Computed values

crystal & system & theory & remark & absolute in-plane polar displacement of the cations with respect to the anions at mid-film [Å] & mid-film cation–anion polar displacement (out-of-plane magnitude) [Å] \\
\hline
unsupported (110) nanosheet comprising 6 cationic layers of t-Hf$_{0.5}$Zr$_{0.5}$O$_{2}$ (P42/nmc) & indexed on a 3.6 × 3.6 × 5.2 Å cell, Hf and Zr in alternate planes, with 1 HCl taken up on each face per 26 Å² cell & r²SCAN+rVV10 & not checked against measurements; it may have no barrier to the lower form; only metastable & 0.081 & 0.000 \\
a free-standing (210) film of 3 cation layers cut from antipolar orthorhombic (Pbca) HfO2 & indexed on a 10.0 × 5.2 × 5.0 Å cell, bare & r²SCAN+rVV10 & not checked against measurements; it may have no barrier to the lower form; only metastable & 0.083 & 0.071 \\
unsupported (110) nanosheet comprising 6 cationic layers of t-ZrO$_{2}$ (P42/nmc) & indexed on a 3.6 × 3.6 × 5.2 Å cell, with 1 HF taken up on each face per 26 Å² cell & r²SCAN+rVV10 & not checked against measurements; it may have no barrier to the lower form; only metastable & 0.029 & 0.000 \\